DFT (r2SCAN) gives tetragonal Au2CuP (space group P4/mmm) a mean density of states in a window of roughly ±0.2 eV centred on EF of 0.411 states/eV per atom.